Simulation summary

r2SCAN+rVV10 predicts that Hf4SnSe6Te4 in P3m1 has an E_form of -1.11 eV atom⁻¹.